Computed values

## Al$_4$TaTi (Cmcm)
r2SCAN+SOC results
density of states within about 0.4 eV of the Fermi level: 0.413 states/eV per atom

## AgPdSr$_2$ (P4/mmm)
PBEsol results
density of states within about 0.4 eV of the Fermi level: 0.480 states/eV per atom

## AgBi$_2$O$_6$Pt (R3)
HSEsol results
remark: doubtful: the average over energy may be far from the value at the Fermi level itself, and can even change the other way
density of states within about 0.4 eV of the Fermi level: 0.232 states/eV per atom

## CuV$_3$ (Pm-3n), substitutional chromium on the vanadium site ($\mathrm{Cr_{V}}$), 1/24 substitution
r²SCAN results
remark: doubtful
density of states within about 0.4 eV of the Fermi level: 1.029 states/eV per atom
spin polarisation near the Fermi level: -2.78 %
net spin moment of the cell: 0.351 μB
largest spin moment on one atom: 2.305 μB